RPA@r2SCAN gives LaN2 (space group Fm-3m) an E_form of 0.44 eV per atom.
rev-vdW-DF2 predicts that triclinic Sr10N4SeS3 (space group P1) has an electron effective mass of 0.26 m_0.
MACE-MPA-0 (machine-learned potential) predicts that CaSbAsO6 (space group P-31m) has a lowest q = 0 optical phonon frequency ν_opt (minus sign if imaginary) of 69.18 cm-1.
HSE06 gives UNCl (space group P4/nmm) (+1% uniaxial strain along [001]) (remark: doubtful) a calculated bandgap of 0.65 eV.